Crystal	System	Method	Remark	Result
Si(100)-(2×1) with every dimer capped by one OH and one H, the OH groups aligned on one side of the row	surface O atom (bonded to H and Si, and to Ga of the adsorbate; donating an H bond to O; level with the adsorbate-free surface's top heavy atom) beside intact adsorbed GaMe3, adsorbed at an areal density of 0.85/nm²	HSE06 ΔSCF on r²SCAN+rVV10 geometries	its lab check passed, but had no case like this	O 1s BE (vs. E_vac of the adsorbate-free surface, one-point calibration to experiment) 536.91 eV
Si0.5Ge0.5(100)-(2×1) slab whose dimer atoms each carry one H	O atom (in C3H7O2; bonded to H and C) of reacted EtCOOH (turned into C3H7O2 (with H from the slab, on Si)), adsorbed at an areal density of 0.82/nm²	r²SCAN ΔSCF on r²SCAN+rVV10 geometries	one random arrangement of the alloy; other products may be lower	O 1s BE (vs. E_vac of the adsorbate-free surface, one-point calibration to experiment) 537.60 eV
SiO2 on the (110) surface of Si0.75Ge0.25 constrained in plane to the silicon lattice	mean line of the regular O atoms inside the amorphous SiO2 in a stack	PBEsol ΔSCF on HSE06 geometries	one small model of the interface	O 1s XPS binding energy from the valence-band edge of Si0.75Ge0.25, calibrated with one measured peak 532.78 eV
hydroxylated β-Ga2O3(010), with 5.8 terminal OH and 5.8 bridging OH per nm²	surface O atom (bonded to H and Ga, and to Hf of the adsorbate; 0.3 Å below the adsorbate-free surface's top heavy atom; one of 2 alike) beside the adsorbed product of the step O-H* + HfCl4 → O-HfCl3* + HCl, coverage 0.73 per nm²	HSE06 ΔSCF on r²SCAN+rVV10 geometries	its lab check passed, but had no case like this; the product may have lower forms	O 1s BE (vs. E_vac of the adsorbate-free surface, one-point calibration to experiment) 537.60 eV; ΔEB(O 1s) relative to the substrate line 1.84 eV
hydroxylated α-Al2O3(0001) surface with 15.3 bridging OH groups per nm²	surface O atom (bonded to H and 2 Al, and to B of the adsorbate; donating 2 H bonds to O; 0.2 Å above the adsorbate-free surface's top heavy atom) beside intact adsorbed BF3, adsorbed at an areal density of 0.73/nm²	PBEsol ΔSCF on r²SCAN+rVV10 geometries	its lab check passed, but had no case like this	O 1s BE (vs. E_vac of the adsorbate-free surface, one-point calibration to experiment) 537.17 eV; ΔEB(O 1s) relative to the substrate line 2.83 eV
bare a-InGaZnO4	surface O atom (bonded to Ga and 2 Zn; 2.6 Å below the adsorbate-free surface's top heavy atom) beside intact adsorbed Ru(EtCp)2, adsorbed at an areal density of 0.86/nm²	PBEsol ΔSCF on r²SCAN+rVV10 geometries	its lab check passed, but had no case like this; one small patch, and a learned potential made the glass; a bond of the surface opens	O 1s BE (vs. E_vac of the adsorbate-free surface, one-point calibration to experiment) 535.75 eV; ΔEB(O 1s) relative to the substrate line -0.33 eV
pristine wurtzite ZnO(10-10)	surface O atom (bonded to 3 Zn, and to Hf of the adsorbate; level with the adsorbate-free surface's top heavy atom) beside the adsorbed product of the step Hf(NEtMe)4 → Hf(NEtMe)3* + NEtMe*, adsorbed at an areal density of 0.75/nm²	PBEsol ΔSCF on r²SCAN+rVV10 geometries	its lab check passed, but had no case like this; the product may have lower forms	O 1s BE (vs. E_vac of the adsorbate-free surface, one-point calibration to experiment) 535.39 eV; ΔEB(O 1s) relative to the substrate line -0.23 eV
bare W(110) surface	O atom (bonded to C, and to 3 W of the surface) of intact adsorbed acetone, adsorbed at an areal density of 0.88/nm²	r²SCAN ΔSCF on r²SCAN+rVV10 geometries	its lab check passed, but had no case like this	O 1s binding energy (referenced to the Fermi level, calibrated to one measured line) 531.82 eV
α-cristobalite SiO2(101) with 4.9 Si-CH3 per nm²	surface O atom (bonded to 2 Si; 2.8 Å below the surface's top heavy atom; one of 8 alike)	r²SCAN ΔSCF on r²SCAN+rVV10 geometries	its lab check passed, but had no case like this	O 1s binding energy (referenced to the vacuum level, calibrated to one measured line) 536.84 eV
clean m-ZrO2(-111)	surface O atom (bonded to 4 Zr; 2.1 Å below the surface's top heavy atom; one of 6 alike)	HSE06 ΔSCF on r²SCAN+rVV10 geometries	its lab check passed, but had no case like this	O 1s binding energy (referenced to the vacuum level, calibrated to one measured line) 535.08 eV; ΔEB(O 1s) relative to the substrate line -0.09 eV
fluorinated anatase TiO2(001), with 4.7 terminal F per nm²	surface O atom (bonded to 2 Ti; 0.9 Å below the surface's top heavy atom; one of 6 alike)	r²SCAN ΔSCF on r²SCAN+rVV10 geometries	its lab check passed, but had no case like this; the real surface's full reconstruction is left out	O 1s binding energy (referenced to the vacuum level, calibrated to one measured line) 536.75 eV; ΔEB(O 1s) relative to the substrate line 0.14 eV; O 1s CLS in the initial-state approximation, relative to the substrate peak -0.08 eV; O 1s XPS shift due to final-state effects, measured from the substrate's own peak 0.22 eV
bare Mo(110) surface	O atom (bonded to H and C, and to Mo of the surface) of intact adsorbed acetic acid, adsorbed at an areal density of 0.89/nm²	PBEsol ΔSCF on r²SCAN+rVV10 geometries	-	O 1s binding energy (referenced to the Fermi level, calibrated to one measured line) 533.58 eV
clean m-HfO2(-111)	O atom (bonded to H and C, and to Hf of the surface) of intact adsorbed acetic acid, adsorbed at an areal density of 0.76/nm²	r²SCAN ΔSCF on r²SCAN+rVV10 geometries	its lab check passed, but had no case like this; at best metastable, as a reacted form is lower	O 1s BE (vs. E_vac of the adsorbate-free surface, one-point calibration to experiment) 538.08 eV; ΔEB(O 1s) relative to the substrate line 2.60 eV; O 1s CLS in the initial-state approximation, relative to the substrate peak 1.40 eV; O 1s XPS shift due to final-state effects, measured from the substrate's own peak 1.20 eV
gaseous trimethoxoaluminium (Al(OMe)3)	O atom (bonded to C and Al; one of 3 alike), molecule in vacuo	RPBE ΔSCF on r²SCAN+rVV10 geometries	its lab check passed, but lacked some of these elements	O 1s binding energy (referenced to the vacuum level, calibrated to one measured line) 537.47 eV; ΔBE(O 1s) vs. gas-phase H2O (reference O bonded to 2 H) -2.43 eV
O(2×2)/Ru(0001) surface with hcp-site O at 1/4 ML coverage	O atom (bonded to 3 Ru of the surface; one of 2 alike) of reacted O2 (split into 2 × O (on Ru)), adsorbed at an areal density of 0.99/nm²	RPBE ΔSCF on r²SCAN+rVV10 geometries	other products may be lower	O 1s binding energy (referenced to the Fermi level, calibrated to one measured line) 530.02 eV
clean GaN(10-10)	O atom (bonded to H and C, and to Ga of the surface; donating an H bond to N) of intact adsorbed EtOH, adsorbed at an areal density of 1.01/nm²	HSE06 ΔSCF on r²SCAN+rVV10 geometries	its lab check passed, but had no case like this; at best metastable, as a reacted form is lower	O 1s BE (vs. E_vac of the adsorbate-free surface, one-point calibration to experiment) 537.31 eV